DFT results

Formula & Symmetry & Case & Theory & Remark & Result \\
\hline
YZnPS & R-3m & 2D form, number of layers: 1 & HSE06+D3 & - & calculated Eg (direct) 2.029 eV; direction-averaged hole mass mh (harmonic mean) 0.224 m0 \\
AgCu5Zn4 & P4/mmm & (110) slab, film 8.3 angstroms in thickness & r2SCAN+rVV10 & doubtful: the cells may differ in a second way, such as a distortion that only some of them made, so their differences needn't come from the stated change & specific surface energy 1.53 J m⁻² \\